Simulation summary

Within r2SCAN+rVV10, from the optical spectrum, InPdMg2 (P4/mmm, no. 123) is found to have a plasma energy of the free electrons of 7.50 eV.
Within r2SCAN, from the optical spectrum, CaGe (Cmcm) is found to have a plasma energy of the free electrons of 2.95 eV.
Within r2SCAN, from the optical spectrum, PtSbS (P213) is found to have a plasma energy of the free electrons of 2.64 eV.
Within r2SCAN, from the optical spectrum, SrAl6Si4 (R-3c) is found to have a plasma energy of the free electrons of 4.31 eV.